Calculated properties

At the r2SCAN+D3(BJ) level, InSbSe3 (C2/m) shows a volume per atom of 26 Å3/atom.

At the revPBE level, the (11-20) surface of SnSi2Ge3 (P3m1) (6.1 Å film, hydrogen-capped) shows a VBM depth below vacuum of 4.6 eV.